Computed values

crystal	symmetry	system	functional	remark	result
Au4Ga3	I4/mmm	on the lattice of Au4Al3	DFT-r2SCAN	without LO-TO splitting	top zone-centre optical mode 215 cm⁻¹
ordered Mg0.5Cd0.5O	R3m	(0001) in-plane biaxial strain of +3.6%, no out-of-plane cell relaxation	rVV10	-	strain energy per atom 23.17 meV per atom; mean in-plane stress σ∥ (positive = tensile) 6.769 GPa